{"formula": "lithium iron dioxide", "sg": "Pbcn, #60", "xc": "r2SCAN+U", "net moment [μB/atom]": 0.00}
{"formula": "BaTc2Bi2", "sg": "I4/mmm", "xc": "r2SCAN+rVV10", "net moment [μB/atom]": 0.00}
{"formula": "PNH3Cl3", "sg": "P-1, #2", "xc": "r2SCAN+D4", "net moment [μB/atom]": 0.00}
{"formula": "ScCu4Si", "sg": "F-43m", "xc": "DFT (r2SCAN)", "net moment [μB/atom]": 0.00}
{"formula": "CuCo(SeO3)2", "sg": "P21/c", "xc": "r2SCAN+U", "remark": "the magnetic order is undecided", "net moment [μB/atom]": 0.20}
{"formula": "Fe5Ge2Te2", "sg": "P-3m1", "xc": "DFT (r2SCAN)", "remark": "the magnetic order is undecided", "net moment [μB/atom]": 1.27}
{"formula": "YbLu2O4", "sg": "Fd-3m, #227", "xc": "r2SCANh", "net moment [μB/atom]": 0.00}
{"formula": "α-NaHg", "xc": "DFT-PBE", "net moment [μB/atom]": 0.00}